tetragonal RuNiAl2 in P4/mmm, applied [100]–[001] shear of +3% by GGA-PBEsol => lowest zone-center optical phonon frequency (negative if imaginary) 165.1 1/cm
orthorhombic ordered In0.5Ga0.5N in Pmc2_1, uniaxial strain ε = +0.75% along [010] by PET-MAD-S 1.6 (machine-learned potential) => lowest zone-center optical phonon frequency (negative if imaginary) 92.02 1/cm
tetragonal BaGa2ZrO6 in P4/mmm by GGA-PBEsol => lowest zone-center optical phonon frequency (negative if imaginary) -279.2 1/cm
IrCo4 in I4/mmm by MACE-MPA-0 (machine-learned potential) => lowest zone-center optical phonon frequency (negative if imaginary) 99.79 1/cm
ordered WSe1.5S0.5, free-standing 2D crystal by r²SCAN => lowest zone-center optical phonon frequency (negative if imaginary) 105.0 1/cm
antifluorite Mg2Sn in Fm-3m, at 3 GPa by CHGNet 0.3.0 (machine-learned potential) => lowest zone-center optical phonon frequency (negative if imaginary) 197.4 1/cm
monoclinic ordered Al1.5Ga0.5O3 in Cm, +4.5% equibiaxial strain in (010), other strain components zero by GGA-PBE => lowest zone-center optical phonon frequency (negative if imaginary) 138.5 1/cm
tetragonal MoNbCo6 in P4/mmm by SevenNet-l3i5 (machine-learned potential) => lowest zone-center optical phonon frequency (negative if imaginary) 108.6 1/cm